Calculated properties

1. gaseous Fe(C2H4)(CO)4, name: tetracarbonyl(ethylene)iron: binary-encounter-Bethe (BEB) theory on G0W0 levels//ωB97X-D3(BJ) (remark: not checked against measurements) maximum total EI cross section 21.4 Å², electron energy at the ionization cross section maximum 92 eV
2. gaseous BH(OEt), name: ethoxohydridoboron: binary-encounter-Bethe (BEB) theory on Hartree-Fock orbitals with an ωB97M-V threshold (remark: this method missed its lab check) maximum total EI cross section 8.86 Å²